Simulation summary

formula & space group & system & method & remark & result \\
\hline
Co5Al3Ge2 & R-3m & - & r2SCAN meta-GGA & - & computed band gap 0.00 eV \\
ScIrZn & Cmcm & - & r2SCAN meta-GGA & - & volume 16.7 Å³/atom \\
DyCo2Ga & Pmma & (001) surface & r2SCAN meta-GGA & - & surface energy 0.99 J/m2 \\
cubic Lu5Se6S2(110) slab & P4332 & - & r2SCAN meta-GGA & - & surface energy 0.57 J/m2 \\
hexagonal YbNiP & P63/mmc & - & r2SCAN meta-GGA & the magnetic order is undecided & largest atomic moment 0.39 μB; magnetisation 0.05 T; size of the spin polarisation at Fermi level 40 %; lead of parallel spins over the best other order -1 meV per magnetic atom \\
BaPbAl4B4O14 & Amm2 & - & r2SCAN meta-GGA & - & bulk modulus 89 GPa \\
trigonal RaPb2TeSe2 & P-3m1 & - & r2SCAN+rVV10 & - & magnetic moment 0.00 μB/atom \\
hexagonal ScPtP & P-62m & - & r2SCAN meta-GGA & - & energy above competing phases 21 meV/atom; states at Fermi level 0.13 per eV per atom \\